First-principles data

RuPd₇ (space group Fm-3m)
functional: r2SCAN meta-GGA
largest sphere-integrated spin magnetic moment: 2.19 Bohr magnetons

Sc₄ZrIn₅ (space group P4/mmm)
functional: r2SCAN meta-GGA
plasma frequency ωp: 3.36 eV
vF,rms: 4.28 ×10⁵ m/s
resistivity–mean free path product (ρλ): 20.6 ×10⁻¹⁶ Ω m²
plasma frequency along the direction where it is lowest: 1.69 eV
largest intraband plasma frequency: 3.93 eV
product of bulk resistivity and mean free path (ρ0λ) along the optimal axis: 15.2 ×10⁻¹⁶ Ω m²

KMg(NH)(NH₂) (space group Pnma)
functional: r²SCAN shifted to the HSE06 gap
real part of the refractive index for E ∥ a at 589 nm: 1.70
real part of the refractive index for E ∥ b at 589 nm: 1.71
real part of the refractive index for E ∥ c at 589 nm: 1.73

LaZn₃Al (space group Cmme)
functional: r2SCAN meta-GGA
density of states at the Fermi level: 0.47 per eV per atom

C3H5N5O6 (space group P-1)
functional: r²SCAN+rVV10
energy above the convex hull: 639 meV per atom
atomization energy per atom: 4.20 eV per atom
density ρ: 1.93 g cm⁻³

MgRu2Sn (space group P4/mmm)
functional: r2SCAN meta-GGA
plasma frequency ωp: 5.99 eV
vF,rms: 4.82 ×10⁵ m/s
resistivity–mean free path product (ρλ): 7.65 ×10⁻¹⁶ Ω m²
plasma frequency along the direction where it is lowest: 5.97 eV
largest intraband plasma frequency: 6.05 eV
product of bulk resistivity and mean free path (ρ0λ) along the optimal axis: 7.51 ×10⁻¹⁶ Ω m²

Cs₃Ba₂NpSe₆ (space group C2/m)
functional: r²SCAN+rVV10 shifted to the HSE06 gap
refractive index n for 589 nm light polarised normal to (001): 2.41
real part of the refractive index for E ∥ a at 589 nm: 2.74
real part of the refractive index for E ∥ b at 589 nm: 2.85

TlCr₄VS₈ (space group Cm)
functional: HSE06 hybrid DFT
calculated minimum direct energy gap: 2.02 eV
bandgap calculated with spin–orbit coupling (SOC): 2.00 eV